When O interstitial in an amorphous In-Zn mixed oxide (In:Zn = 1:5 by moles of metal) (at a site where it rests at charge 0 as a peroxide ion, with O bonded to In at 2.16 Å, In at 2.21 Å, and O bonded to Zn at 1.97 Å, Zn at 2.00 Å, Fermi level at the conduction band minimum, against ½O2) is calculated with r²SCAN (remark: a learned potential made the glass; not checked against measurements, and a related check on crystals missed; a single hole may be bound too weakly; one site in one model; a lower form of another sort isn't counted), the E^f (q = -1) is 0.04 eV.

We ran optB88-vdW//rev-vdW-DF2 on CH2 adsorbed on Ir(211) (remark: the same calculation in rev-vdW-DF2 missed its lab check) and found that its formation energy with CH₄(g) and H₂(g) as reference states is 0.10 eV.

We ran LAK on r2SCAN+rVV10 geometries on V-doped 2H-MoSe₂ (P63/mmc) with 2% of Mo sites substituted (3.2×10²⁰ cm⁻³) (bulk layered host at its undoped r2SCAN+rVV10 lattice constants, regularly spaced neutral dopants, without spin-orbit effects) (remark: the same calculation in HSE06 missed its lab check) and found that its rigid-band optical effective mass of the undoped host along the c axis at the same hole density is 1.14 m_0 and its rigid-band in-plane (⊥ c) optical effective mass of the undoped host at the same hole density is 0.869 m_0.

We ran HSE on a Ga dangling bond (backed by three As) with added H near the interface of HfO2 on GaAs(110) (0.9 Å into the GaAs from interface 1, the upper (110) face of GaAs against HfO2) (remark: one site in one model; shallow levels aren't counted; a lower structure may be missing) and found that its thermodynamically stable charge state for all Fermi levels in the GaAs gap is 0.00 e.

We ran scalar-relativistic r2SCAN on a neutral S atom interacting with a neutral Cr atom in vacuum (for the lowest-energy unrestricted determinant found) and found that its ⟨S^2⟩ at 1.8 Å separation is 6.15 and its ⟨S^2⟩ at 2 Å separation is 6.34.

We ran B2GP-PLYP-D3(BJ)//ωB97X-D3(BJ) on the gas-phase dissociative ionization e⁻ + Si(vinyl)Cl2 → Si(vinyl)Cl + Cl⁺ + 2 e⁻ (remark: not checked against measurements) and found that its thermodynamic threshold energy at 0 K is 16.11 eV.

We ran RPBE on a 2-atom Ru cluster on bare NiSi(010), in the setting Pnma, whose b is the shortest axis (lowest form found, including any reaction with the surface) (remark: the same calculation in r2SCAN+rVV10 missed its lab check; it reacts with the surface, and a lower structure may well be missing; the thin slab distorts; the surface is metastable, as it has a lower form) and found that its per-atom dissociation energy of the supported cluster into isolated adatoms is 0.01 eV, its formation energy per atom with respect to bulk metal is -0.37 eV and its per-atom atomization energy of the supported cluster, to free atoms and the bare surface is 6.35 eV.

When a Ga atom (bonded to 4 O at 1.80 to 1.91 Å) in amorphous InGaZnO4 of low density (5.24 g/cm³) (defect-free, quenched sample 4) is calculated with r²SCAN (remark: such values missed their lab check; a learned potential made the glass), the ⁷¹Ga NMR quadrupolar coupling parameter C_Q is 18.2 MHz and the asymmetry ηQ of the quadrupole coupling tensor is 0.36.